At the LDA level, Mo2PtNi [Pmmm] shows a density of states within about 0.2 eV of the Fermi level of 0.796 states/eV per atom, a mean Fermi velocity of 3.726 10⁵ m/s, a shear modulus (Hill average) of 122.2 GPa, a Young's modulus (Hill average) of 322.1 GPa, a Poisson's ratio (Hill average) of 0.318 and a longitudinal speed of sound in a polycrystal of 5.793 km/s.
At the rVV10 level, As$_{2}$Sb$_{2}$Se$_{5}$Te [Cm] (remark: doubtful: the gap is so narrow that the bands may be inverted) shows a hole mass (harmonic mean over directions) of 0.588 m_e.
At the PET-OMat-S (machine-learned potential) level, AlMg$_{5}$Pd [P4/mmm] (remark: without LO-TO splitting) shows a top optical phonon of 273 cm-1.
According to rVV10, Al2IBr [C2/m] (on the lattice of Ga2IBr) has a theoretical band gap of 0.3 eV.
At the PET-MAD-S 1.6+D3(BJ) (machine-learned potential) level, AlSiS3 [C2/m] (remark: doubtful: it relaxed to a cell whose proportions differ from the given one's by over 8%) shows a volume of 20 Å³/atom.
According to OFR2, NiSiY [P4/nmm] has a volume of 17 Å³/atom.
At the r²SCAN level, BaSr2O3 [Immm] shows an energy of formation of -2.9 eV/atom.
According to TM, Fe$_{2}$V [I4/mmm] (remark: doubtful) has a net moment of 1.1 μB/atom.
According to MACE-MPA-0 (machine-learned potential), CaO$_{8}$P$_{2}$Si [C2/m] has an energy of formation of -2.7 eV/atom.
At the GGA-PBEsol level, Cd$_{2}$Mg$_{2}$SSe$_{3}$ [P1] shows a mean electronic relative permittivity of 6.134 and a long-wavelength refractive index (mean over directions) of 2.477.
According to HISS, HfSnS2Te2 [P3m1] (+3% uniaxial strain along [11-20]) has a density of states within about 0.2 eV of the Fermi level of 0.081 states/eV per atom.
At the SCAN+rVV10 level, AsOCl [P4/nmm] shows an energy of formation of -0.9 eV/atom.
According to GGA-PBEsol, La$_{2}$N$_{3}$OY$_{2}$ [Pm] has a volume of 16 Å³/atom.
At the GGA-PBEsol level, PtRu$_{3}$ [Pm-3m] shows an electron-phonon coupling constant λ of 0.568 and an electrons' mean free path at 300 K of 5.536 nm.
At the r²SCAN level, GaInS$_{2}$ [Pmn2$_{1}$] ([010] axis strained uniaxially by -2.4%) shows a lowest optical phonon at the zone centre (negative if imaginary) of 49.33 cm⁻¹, a mean lattice thermal conductivity at 300 K of 6.875 W/(m K) and a mean lattice thermal conductivity at 300 K with a single isotope of each element of 6.916 W/(m K).
At the GGA-PBEsol level, AsP$_{3}$Zr$_{8}$ [I4mm] shows a volume of 18 Å³/atom.
At the LDA level, alpha-titanium [P6$_{3}$/mmc] ([11-20] axis strained uniaxially by -1%) shows a density of states within about 0.2 eV of the Fermi level of 1.221 states/eV per atom, a mean Fermi velocity of 2.565 10⁵ m/s, an energy relative to the unstrained cell of 0.618 meV/atom and a uniaxial stress, positive in tension of -0.910 GPa.
At the r²SCAN+rVV10 level, CaNiRh [Imma] shows a density of states within about 0.2 eV of the Fermi level of 0.685 states/eV per atom.
According to r²SCAN, Hf2N2S [P-3m1] (at 2 GPa) has a lattice constant a of 3.558 Å, a lattice constant c of 6.371 Å, a density of 9.915 g/cm³, a mean distance to the nearest neighbour of 2.239 Å, a shortest distance from S to its first shell of neighbours of 2.789 Å and a longest distance from S to its first shell of neighbours of 3.105 Å.
According to r²SCAN+rVV10, MgO$_{4}$Sn$_{3}$ [Amm2] (applied [010]–[100] shear of +1.5%) has a lowest optical phonon at the zone centre (negative if imaginary) of 84.70 cm⁻¹.
According to HSE, Al$_{2}$CaZn$_{2}$ [P4/mmm] has a bulk modulus of 63 GPa.
According to GGA-PBEsol, MgLaPtAu [R3m] has a density of states within about 0.2 eV of the Fermi level of 0.453 states/eV per atom, a mean Fermi velocity of 5.723 10⁵ m/s, a shear modulus (Hill average) of 33.54 GPa, a Young's modulus (Hill average) of 89.07 GPa, an elastic constant C11 of 140.1 GPa and an elastic constant C12 of 66.97 GPa.
According to r²SCAN+rVV10, Al$_{3}$Hf$_{2}$Zr [Cmmm] has a density of states within about 0.2 eV of the Fermi level of 0.672 states/eV per atom.
At the GGA-PBEsol level, In2Al2SbAs3 [Cm] shows an energy of formation of -0.2 eV/atom.
At the GGA-PBEsol level, Fe$_{5}$Ga [Cmmm] shows a net moment of 1.8 μB/atom.
At the MACE-MPA-0 (machine-learned potential) level, Au$_{2}$In [I4/mmm] shows a volume of 20 Å³/atom.
At the PET-OMat-S (machine-learned potential) level, CdMg$_{2}$S$_{2}$Se$_{4}$Zn$_{3}$ [P1] (biaxially strained by -3% in the (100) plane) shows an energy relative to the unstrained cell of 14.34 meV/atom and a mean in-plane stress, positive in tension of -3.220 GPa.
At the GGA-PBEsol level, SrAg2PbCl6 [R-3] (at 3 GPa) shows a lowest optical phonon at the zone centre (negative if imaginary) of 33.43 cm⁻¹, a mean electronic relative permittivity of 4.178, a long-wavelength refractive index (mean over directions) of 2.044 and a birefringence (extraordinary less ordinary index) of 0.083.
According to AM05+SOC, VFe3 [Pm-3m] (remark: doubtful) has a density of states within about 0.2 eV of the Fermi level of 1.334 states/eV per atom, a largest spin moment on one atom of 1.834 μB and a largest orbital moment on one atom, in size of 0.069 μB.
At the LDA level, OPbS [P2$_{1}$2$_{1}$2] (remark: without LO-TO splitting) shows a top optical phonon of 505 cm-1.
At the GGA-PBEsol level, Sr2CuInO3Se [P4/nmm] shows a hole mass (harmonic mean over directions) of 0.515 m_e.
At the HSE level, AsBaGeRh$_{2}$ [Fmm2] shows a density of states within about 0.4 eV of the Fermi level of 0.353 states/eV per atom.